DFT results

| formula | system | method | remark | quadrupole coupling eQVzz/h of ²⁷Al [MHz] | net spin on the atom (in its Voronoi cell) [electrons] |
|---|---|---|---|---|---|
| w-aluminum nitride | Zr–Y complex (ZrAl–YAl), charge -1, spin 1, about Cs symmetry, nucleus: Al with 4 N at 1.88 to 1.90 Å, 5.41 Å from the atom with the most spin, mean of 2 alike | PBEsol on HSE06 geometries | sensitive to the k-mesh | 1.63 | 0.003 |